Simulation summary

When Ni4PtGa (space group Imma) is calculated with r²SCAN + SOC, the magnetic anisotropy energy density is 0.34 MJ/m³, the magneto-crystalline anisotropy energy E_MCA is 0.077 meV per magnetic atom, the anisotropy field is 2.3 T, the magnetic hardness parameter √(K/(μ₀M_s²)) is 1.77 and the BH_max limit is 28 kJ/m³. We ran r²SCAN + SOC on Rh5Fe (space group No. 65) and found that its magnetic anisotropy energy density is 0.82 MJ/m³ and its magneto-crystalline anisotropy energy E_MCA is 0.42 meV per magnetic atom. We ran r²SCAN + SOC on Pt9Rh2Ru (space group No. 123) and found that its magnetic anisotropy energy density is 0.87 MJ/m³ and its magneto-crystalline anisotropy energy E_MCA is 0.98 meV per magnetic atom. We ran r²SCAN + SOC on Au9Ag2Mn (space group No. 123) and found that its magnetic anisotropy energy density is 0.20 MJ/m³ and its magneto-crystalline anisotropy energy E_MCA is 0.26 meV per magnetic atom. We ran r²SCAN + SOC on Al2AuMn (space group No. 123) and found that its magnetic anisotropy energy density is 1.28 MJ/m³ and its magneto-crystalline anisotropy energy E_MCA is 0.48 meV per magnetic atom. We ran r²SCAN + SOC on chromium monogermanide (space group No. 38) and found that its magnetic anisotropy energy density is 0.0099 MJ/m³ and its magneto-crystalline anisotropy energy E_MCA is 0.0020 meV per magnetic atom. We ran r²SCAN + SOC on Co2MnGa (space group P4/mmm) and found that its magnetic anisotropy energy density is -0.076 MJ/m³ and its magneto-crystalline anisotropy energy E_MCA is -0.0073 meV per magnetic atom. When Pt2Ni8Si (space group No. 12) is calculated with r²SCAN + SOC, the magnetic anisotropy energy density is 2.37 MJ/m³, the magneto-crystalline anisotropy energy E_MCA is 0.23 meV per magnetic atom, the anisotropy field is 14 T, the magnetic hardness parameter √(K/(μ₀M_s²)) is 3.95 and the BH_max limit is 38 kJ/m³.